Simulation summary

* bond-breaking step CH₃CH₂OH* → CH₃CHOH* + hydrogen adatom on molybdenum (110) with a preadsorbed CH₂CHCHCH₂ density of 1.8 nm⁻², 1.12 nm² cell: optB88-vdW//rev-vdW-DF2 (remark: not checked against measurements) energy of reaction with all species adsorbed separately -0.35 eV
* CH₂CHCHCH₂* → CH₂CHCHCH* + H* on Ru(10-15): r²SCAN+rVV10//rev-vdW-DF2 (remark: not checked against measurements) energy of reaction with all species adsorbed separately 0.20 eV